Calculated properties

Within r²SCAN, trigonal Mg₂Hf₄CN (No. 164) is found to have an average volume per atom of 17.7 Å3/atom. Within LDA, tetragonal SrYCd₄ (No. 119) (on the lattice of SrYGa4) is found to have a density of states N(E) averaged over approximately EF ± 0.2 eV of 0.820 states/eV per atom. Within rVV10, trigonal Hf₂ZrSe₂Te₄ (No. 156) (-1.6% uniaxial strain along [11-20]) is found to have a density of states N(E) averaged over approximately EF ± 0.2 eV of 0.250 states/eV per atom, an E_strain of 1.581 meV atom⁻¹ and an applied uniaxial stress (σ > 0 for tension) of -1.051 GPa. trigonal PbAg₂S₂ (No. 164) was studied in r²SCAN, where its lowest ω_opt(Γ) (< 0 if imaginary) equals 41.85 cm-1.